GeSi3 (P-6m2, no. 187), point defect B_{Si} (site 1 of 3), 1-in-24 replacement by r2SCAN meta-GGA → ΔE_sub 0.91 eV
Li2TaNbO6 (R3, no. 146) by HSE06 hybrid DFT → computed Eg 5.00 eV